DFT results

* parallel-aligned MoSe2 bilayer undergoing in-plane interlayer translation from AbA BcB to AbA CaC registry, under a vertical pressure of 2 GPa, sites lettered from the bottom, anions in capitals: r2SCAN+rVV10 (remark: this method missed its lab check) width of a shear domain wall (Frenkel-Kontorova model) 3.02 nm
* parallel-aligned MoS2 bilayer undergoing in-plane interlayer translation from AbA BcB to AbA CaC registry, at +4% biaxial strain, sites lettered from the bottom, anions in capitals: rev-vdW-DF2 (remark: the same calculation in r2SCAN+rVV10 missed its lab check; sensitive to the choice of valence shells) width of a shear domain wall (Frenkel-Kontorova model) 3.30 nm
* anti-aligned bilayer PtS2 under interlayer sliding (initial stacking AbC AcB, final stacking AbC BaC), under a vertical pressure of 4 GPa, sites lettered from the bottom, anions in capitals: rev-vdW-DF2 (remark: the same calculation in r2SCAN+rVV10 missed its lab check; sensitive to the choice of valence shells) width of a shear domain wall (Frenkel-Kontorova model) 1.97 nm
* anti-aligned bilayer PtSe2 under interlayer sliding (initial stacking AbC AcB, final stacking AbC BaC), sites lettered from the bottom, anions in capitals: r2SCAN+rVV10 (remark: this method missed its lab check) width of a shear domain wall (Frenkel-Kontorova model) 3.13 nm
* an antiparallel bilayer of SnS2 sliding from AbC AcB to AbC BaC stacking, under a vertical pressure of 4 GPa, sites lettered from the bottom, anions in capitals: r2SCAN+rVV10 (remark: this method missed its lab check) width of a shear domain wall (Frenkel-Kontorova model) 2.19 nm
* a parallel bilayer of InSe sliding from AbbA BccB to AbbA CaaC stacking, under a vertical pressure of 8 GPa, sites lettered from the bottom, anions in capitals: DFT-LDA (remark: the same calculation in r2SCAN+rVV10 missed its lab check) width of a shear domain wall (Frenkel-Kontorova model) 1.39 nm
* a bilayer of α-In2Se3-type Ga2S3 (fourfold side down) on α-In2Se3-type Ga2S3 (fourfold side up) sliding from AcBbA BcCaB to AcBbA CaAbC stacking, sites lettered from the bottom, anions in capitals: DFT-LDA (remark: the same calculation in r2SCAN+rVV10 missed its lab check) width of a shear domain wall (Frenkel-Kontorova model) 4.28 nm
* a bilayer of α-In2Se3 (fourfold side down) on α-In2Se3 (fourfold side up) sliding from AcBbA BcCaB to AcBbA CaAbC stacking, under a vertical pressure of 1 GPa, sites lettered from the bottom, anions in capitals: DFT-LDA (remark: the same calculation in r2SCAN+rVV10 missed its lab check; a layer's own planes slip at some shifts, so it may keep its form only by symmetry) width of a shear domain wall (Frenkel-Kontorova model) 2.62 nm